First-principles data

Formula & Symmetry & Case & Functional & on-site magnetic moment μ of the outermost Mn atoms [μB] \\
\hline
tetragonal C1 Ge1 Mn3(101) & I4/mcm & top layer a half-occupied layer of C, then Mn & r2SCAN & 3.29 \\